When the reaction C4H9S* → C4H9* + S* at a full inhibitor layer of butanethiol (bound by BuSH + OH* → C4H9S* + H2O; 3.8 per nm²) on OH-terminated disordered RuO2 layer on Ru(0001) at 3.8 OH/nm², modelling native ruthenium oxide (in-plane cell area 1.57 nm²) is calculated with transition-state theory on r2SCAN+rVV10 (remark: this method missed its lab check on layers' densities and losses; its electronic state is in doubt; one patch of a glass that a learned potential made; with estimated vibrations), the log10 of the prefactor of the forward reaction in s⁻¹ (250 °C) is 13.3 and the log10 of the rate constant of the forward reaction in s⁻¹ (250 °C) is -2.2.

We ran transition-state theory on r2SCAN+rVV10 on the reaction C2H5S2* → C2H5S* + S* at a full inhibitor layer of 1,2-ethanedithiol (bound by ethanedithiol → C2H5S2* + ½ H2; 6.1 per nm²) on clean Cu(111) surface (in-plane cell area 1.48 nm²) (remark: this method missed its lab check on layers' densities and losses; a surface atom is also pulled from its site; with estimated vibrations) and found that its log10 of the prefactor of the forward reaction in s⁻¹ (250 °C) is 13.3 and its log10 of the rate constant of the forward reaction in s⁻¹ (250 °C) is 1.4.

When the reaction C4H11O3Si* + H* → C4H10 + H2O3Si* at a full inhibitor layer of butyltrihydroxysilane (bound by Si(nBu)(OH)3 + OH* → SiC4H11O3* + H2O; 4.2 per nm²) on amorphous HfO2 with 6.7 OH/nm² (in-plane cell area 1.19 nm²) is calculated with transition-state theory on r2SCAN+rVV10 (remark: this method missed its lab check on layers' densities and losses; a higher saddle may lie on the way; one patch of a glass that a learned potential made; other bonds change too; with estimated vibrations), the log10 of the prefactor of the forward reaction in s⁻¹ (250 °C) is 13.2 and the log10 of the rate constant of the forward reaction in s⁻¹ (250 °C) is -14.8.

We ran transition-state theory on r2SCAN+rVV10 on the reaction C4H9S* → C4H8 + SH* at a full inhibitor layer of butanethiol (bound by BuSH → C4H9S* + ½ H2; 6.1 per nm²) on bare W(110) (1.48 nm² cell) (remark: this method missed its lab check on layers' densities and losses; with estimated vibrations) and found that its log10 of the prefactor of the forward reaction in s⁻¹ (250 °C) is 13.0 and its log10 of the rate constant of the forward reaction in s⁻¹ (250 °C) is -3.4.